formula & symmetry & system & theory & remark & result \\
\hline
a-In–Ga–Zn–O with cation ratio In:Ga:Zn = 4:1:1 & - & In atom (bonded to 5 O at 2.06 to 2.30 Å), defect-free, melt-quenched sample 6 & r2SCAN with semicore states & such values missed their lab check, which had only other elements; a learned potential made the glass & indium-115 quadrupolar coupling C_Q -309 MHz \\
bixbyite Y2O3 & - & oxygen-site vacancy neighboring silicon incorporated on the yttrium sublattice, charge 0, spin 1/2, on the Y site with 6 O at a mean 2.28 Å, about C1 symmetry, nucleus: O with 1 Si at 1.68 Å and 3 Y at 2.41 to 2.48 Å, 1.68 Å from the atom with the most spin & PBEsol on HSE06 geometries & this charge is never the stable one & ¹⁷O isotropic hyperfine coupling constant -2.71 MHz; A_dip(¹⁷O) (A∥ = A_iso + 2A_dip) -6.49 MHz; ¹⁷O quadrupolar coupling constant CQ -2.19 MHz; spin density integrated over the atom's Voronoi cell 0.043 electrons \\
a-Si2N2O (1.7 NH2 nm⁻², 3.4 OH nm⁻², 3.4 NH nm⁻²) & - & etch step (*O)Si(OH)3 + H2O(g) → *OH + Si(OH)4(g) (H2O breaking the last Si-O back bond; once the site has reacted with 2 H2O), reacting Si initially has O nearest neighbors at 1.62, 1.63, 1.63 and 1.68 Å and loses its bond to the one at 1.68 Å, 1.18 nm² cell & HSE06-D3(BJ)//r2SCAN+rVV10 & r2SCAN+rVV10 missed its lab check on barriers; a higher saddle may lie on the way; its edge-sharing tetrahedra may be unusually reactive; one patch of a glass that a learned potential made; one site of one small amorphous model; the surface is metastable, as it has a lower form & activation barrier relative to the adsorbed reactants 1.40 eV; transition state energy ETS referenced to the free reactants 0.76 eV \\
BiSbTe3 & P2/m & Cr on Sb's site, an ordered alloy & HSE06 hybrid DFT & - & Cr–Te nearest-neighbour bond length for charge 0 2.81 angstrom; Cr dopant offset from the lattice site at q = 0 0.25 angstrom; Cr–Te nearest-neighbour bond length for charge -1 2.84 angstrom; Cr dopant offset from the lattice site at q = -1 0.17 angstrom \\
m-HfO2 & - & tantalum incorporated on the hafnium sublattice neighboring tin incorporated on the hafnium sublattice, total magnetic moment 1 μB for q = -2 and 2 μB for q = -3 & r2SCAN + one-dimensional multiphonon theory with HSE06 coupling & the pair isn't bound at some charges; one charge would lose its carrier to a band; depends on where the coupling is taken; such values missed their lab check badly, and real capture can be far faster & direct multiphonon-emission cross section for conduction-band electron capture at 300 K, q = -2 6.2e-24 cm² \\
H interstitial (H_i) near the interface, m-ZrO2(001) on a-SiO2 & - & 0.1 Å from interface 1 in a-SiO2, bonded to 1 O for q = +1 and to 1 Si + 1 Zr for q = -1 & HSE06 hybrid DFT & one site in one model; a metastable level; the H stays a proton, with its electrons on the stack's own atoms; a charge may be bound only by the small cell; this method missed its lab check; includes rebonding & VBM-referenced vertical level of monoclinic ZrO2, charge -1 to 0 0.43 eV; E_rel (q: -1 → 0, after the vertical transition) 3.28 eV; mass-weighted distortion ΔQ (0/-1) 6.3 amu^½ Å \\
gallium on the aluminum site near the Al2O3/GaN(0001) interface & - & 4.9 Å into amorphous Al2O3 from interface 2 (N face, (000-1), of GaN), site bonded to 5 O & HSE06 hybrid DFT & one site in one model; one charge is only metastable; includes a wider rearrangement of the stack; this method missed its lab check; includes rebonding & vertical transition level relative to the valence band maximum of GaN, q = -1 → 0 1.62 eV; E_rel (q: -1 → 0, after the vertical transition) 3.62 eV; mass-weighted distortion ΔQ (0/-1) 20.7 amu^½ Å \\
Mo diffusion along the Rh Σ5(001) twist GB (fcc) & - & - & RPBE & the same calculation in r2SCAN missed its lab check & Em of the substitutional Mo–Rh vacancy pair along [310] 0.80 eV; Em of the substitutional Mo–Rh vacancy pair along [-130] 0.84 eV; Em^[310] (Mo interstitial/interstitialcy) 0.77 eV; Em^[-130] (Mo interstitial/interstitialcy) 0.77 eV \\